Calculated properties

| compound | space group | case | functional | result |
|---|---|---|---|---|
| Cs2PbO3 | Cmcm | - | PBE | computed minimum direct band gap 1.665 eV |
| TiMo2SiC4 | No. 156 | ordered P3m1 structure with 30% unlike-atom pairs | r2SCAN | computed Eg 0.00 eV |